Formula, Symmetry, Case, Method, Remark, Result, observed
MoNi9Ga2, P4/mmm, "neutral Ga_Mo, 48-atom cell", r2SCAN+SOC, -, DOS near E_F (about ±0.4 eV) 0.750 states/eV per atom, -
CsKSnF6, P3m1, -, TPSS, -, cell volume per atom 19.2 Å³/atom, -
NaAg2AsO4(100) surface, I-42m, 4.9 Å film, GGA-PBEsol, -, surface formation energy 0.53 J m⁻², -
Cu4Ni, I4/m, -, HSE12s, -, cell volume per atom 11.7 Å³/atom, -
NaZn2AlSeS3, Cm, -, optB88-vdW, -, calculated band gap 2.16 eV, -
NaCaVO4, Cmcm, "Mo substituting for V, 1 in 4", HSE, -, calculated max. energy gap near E_F 3.428 eV; calculated occupied-unoccupied gap 1.755 eV; total magnetic moment per cell 1 μB; highest spin moment of any atom 0.509 μB, -
AlB2-type NbB2, P6/mmm, -, optPBE-vdW, -, DOS near E_F (about ±0.4 eV) 0.347 states/eV per atom, -
LaN2(010) surface, C2/c, 8.2 Å film, r2SCAN+SOC, -, DOS near E_F (about ±0.2 eV) 0.572 states/eV per atom, -
Cs4Au2AsP, Amm2, -, PET-OMat-S+D3(BJ) (machine-learned potential), -, incompressibility 20 GPa, -
B3 zinc monoxide, -, "As_Zn, 1 in 16", WC, doubtful: it includes the strain energy of another functional's geometry, ΔE_sub 3.49 eV, -
Nb3Si2, P4/mbm, "Mn_Si, 1 in 12", HSEsol, -, DOS near E_F (about ±0.4 eV) 0.420 states/eV per atom; degree of spin polarisation around E_F -12.46 %; total magnetic moment per cell 3.198 μB; highest spin moment of any atom 3.697 μB, -
La5P4Sb, C2/m, "(100) surface, 12.4 Å film", OFR2, -, E_vac − E_F 2.74 eV, -
W4IrCuAl10, P4/mmm, "neutral Ir_W (site 1 of 3), 32-atom cell", r²SCAN, -, average displacement of first-nearest-neighbor atoms away from the defect site -0.017 Å; maximum displacement of a host atom from its unrelaxed position 0.170 Å, -
WFePt2, I4/mmm, -, MS-B86bl, -, magnetic moment 0.55 μ_B/atom, -
α-dicobalt silicide, -, "Cu_Si, 1 in 8", r²SCAN, -, DOS near E_F (about ±0.4 eV) 0.749 states/eV per atom; degree of spin polarisation around E_F -46.24 %; total magnetic moment per cell 15.28 μB; highest spin moment of any atom 1.430 μB, -
SrAuCuGe2, I-4m2, "(100) surface, 10.9 Å film", PET-OMat-S (machine-learned potential), -, surface formation energy 0.76 J m⁻², -
SrSnO3 (strontium tin oxide), Cmcm, "Pb_Sn, 1 in 6", GGA-PBEsol, -, ΔE_sub 2.51 eV, -
LuInTeSe, Cm, -, GGA-PBEsol, -, E_f -1.02 eV per atom, -
Hf3ZrS2Se6, Pm, "sheet, 2 layers", DFT-LDA, doubtful, average electron effective mass 0.36 mₑ, -
CuBS2, I-42d, "Co substituting for Cu, 1 in 8", DFT-LDA, -, calculated occupied-unoccupied gap 0.000 eV, -
TeSe2, R-3m, "atomically thin sheet, 3 layers", rVV10, -, cleaving energy 0.46 J m⁻², -
4H-zinc monosulfide, -, "Br_S (site 1 of 2), 1 in 16", DFT-LDA, -, ΔE_sub 2.03 eV, -
CrZn4, -, "(110) film, about 13 Å thick ({210} on the underlying cubic axes), with Cu for the outermost Zn", r²SCAN, doubtful: the result may have an error that comes from the set-up or the analysis, highest spin moment of any atom 3.713 μB, -
Ti2RuNi2Al5, P4/mmm, -, BEEF-vdW, doubtful: it includes the strain energy of another functional's geometry, E_f -0.57 eV per atom, -
Cs2LiIrBr6, P-3m1, "Cl_Br, 1 in 18", r²SCAN, -, ΔE_sub -0.32 eV, -
AgHg2BS4, Pmn21, "Tl_Hg, 1 in 8", GGA-PBEsol, -, ΔE_sub 0.55 eV, -
HfNbCSn(11-20) surface, P63mc, 8.1 Å film, HSE, -, DOS near E_F (about ±0.2 eV) 0.372 states/eV per atom, -
CdZnSSe, Pmm2, "neutral V_S (site 1 of 3), 24-atom cell, from the pure elements", SevenNet-l3i5+D3(BJ) (machine-learned potential), -, formation enthalpy 3.11 eV, -
Cs2IrOCl5(001) surface, Cmcm, 12.9 Å film, DFT-LDA, -, ionization energy 5.98 eV, -
Ba2MgSeO6(110) surface, Fm-3m, 5.6 Å film, GGA-PBEsol, -, calculated band gap 1.31 eV, -
RbO2, C2/c, "(010) surface, 6.8 Å film", r²SCAN, -, surface formation energy 0.25 J m⁻², -
AuCu4(110) surface, I4/mmm, 3.8 Å film, PET-MAD-S 1.6 (machine-learned potential), -, surface formation energy 1.50 J m⁻², Cu0.8Au0.2 (alloy): mean surface energy 1.16 J/m² (1123 K)